Computed values

According to r2SCAN, Sc5Pt4Al (P4/mmm) has a field gradient Vzz (Al) of -0.14 ×10²¹ V/m², a field gradient's asymmetry (Al) of 0.00, a quadrupole coupling size (Al) of 0.504 MHz and a highest NQR line (Al) of 0.151 MHz. According to r2SCAN, Hf2ZnAl3 (P63/mmc) has a states at the Fermi level of 0.45 per eV per atom. At the r2SCAN+rVV10 level, C4H7GaO8 (Ibam) shows an energy above hull of 104 meV/atom, a cohesive energy of 4.70 eV/atom and a density of 2.28 g/cm³. At the r2SCAN level, Ti2AlSi3 (titanium aluminum silicide) (Amm2, #38) shows a states at the Fermi level of 0.33 per eV per atom. At the r2SCAN level, BaCu2SnS4 (barium copper tin sulfide) (P3121, #152) shows a mean Bader charge (Ba) of 1.51 e, a mean Bader charge (Cu) of 0.51 e, a mean Bader charge (Sn) of 1.52 e and a mean Bader charge (S) of -1.01 e. At the r2SCAN level, S5 Sc7 Si1 (Cmcm, #63) shows a field gradient Vzz (Si) of 2.23 ×10²¹ V/m² and a field gradient's asymmetry (Si) of 0.83. According to r2SCAN+rVV10, C12H12Br2CdN2 (C2/c, #15) has a field gradient Vzz (N) of -7.45 ×10²¹ V/m², a field gradient's asymmetry (N) of 0.10, a quadrupole coupling size (N) of 3.68 MHz, a highest NQR line (N) of 2.86 MHz, a field gradient Vzz (Cd) of 7.51 ×10²¹ V/m² and a field gradient's asymmetry (Cd) of 0.65. At the r2SCAN+rVV10 level, C2H3AgN6O2 (P21/c) shows an elastic constant (C44) of 4.7 GPa, an elastic constant (C55) of 4.7 GPa, an elastic constant (C66) of 27.3 GPa, an elastic constant (C15) of 7.8 GPa, an elastic constant (C25) of 1.7 GPa and an elastic constant (C35) of 0.2 GPa.